Calculated properties

[r2SCAN meta-GGA] Mo₃VZr₂ (R3̄m): intensity reflection coefficient at 450 nm = 61 %, intensity reflection coefficient at 550 nm = 66 %, intensity reflection coefficient at 633 nm = 64 %, intensity reflection coefficient at 650 nm = 64 %
[r2SCAN meta-GGA] GaMg₄Sr₅ (P4/mmm): intensity reflection coefficient at 450 nm = 57 %, intensity reflection coefficient at 550 nm = 63 %, intensity reflection coefficient at 633 nm = 54 %, intensity reflection coefficient at 650 nm = 54 %
[r2SCAN meta-GGA] ScCrRu4Ga2 (P4/mmm): intensity reflection coefficient at 450 nm = 58 %, intensity reflection coefficient at 550 nm = 56 %, intensity reflection coefficient at 633 nm = 59 %, intensity reflection coefficient at 650 nm = 59 %
[r2SCAN meta-GGA] AgZr₃O (Pm3̄m): intensity reflection coefficient at 450 nm = 56 %, intensity reflection coefficient at 550 nm = 55 %, intensity reflection coefficient at 633 nm = 52 %, intensity reflection coefficient at 650 nm = 52 %
[r2SCAN meta-GGA] AlIr₄Sr₂Si₃ (P4̄m2): intensity reflection coefficient at 450 nm = 48 %, intensity reflection coefficient at 550 nm = 48 %, intensity reflection coefficient at 633 nm = 54 %, intensity reflection coefficient at 650 nm = 54 %
[r2SCAN meta-GGA] RhIr5 (P4/mmm): intensity reflection coefficient at 450 nm = 76 %, intensity reflection coefficient at 550 nm = 75 %, intensity reflection coefficient at 633 nm = 75 %, intensity reflection coefficient at 650 nm = 76 %
[r2SCAN meta-GGA] Sn₄ZnPd₃Sr₂ (P4̄m2): intensity reflection coefficient at 450 nm = 45 %, intensity reflection coefficient at 550 nm = 58 %, intensity reflection coefficient at 633 nm = 61 %, intensity reflection coefficient at 650 nm = 62 %
[r2SCAN meta-GGA] RuMo₄Nb₅ (P4/mmm): intensity reflection coefficient at 450 nm = 56 %, intensity reflection coefficient at 550 nm = 58 %, intensity reflection coefficient at 633 nm = 63 %, intensity reflection coefficient at 650 nm = 64 %